DFT results

Al(100) + 0.8 S/nm² (adsorbed on the bare surface), surface unit cell of 1.27 nm²; r2SCAN+rVV10 (remark: from a provisional projection); mean S-Al ICOHP for added S bonded to 3 Al: -4.44 eV; mean S-Al bond order (ICOBI) for added S bonded to 3 Al: 0.65